compound	symmetry	theory	average volume per atom [Å³/atom]
Cs2HgSnS4	Fddd	r2SCAN+rVV10	33.3
LiV2I6	Fdd2	r2SCAN+rVV10	32.2
Hf3As4P2S6	C2/m	r2SCAN+rVV10	23.4
Sc2Si	Pnma	r2SCAN	20.4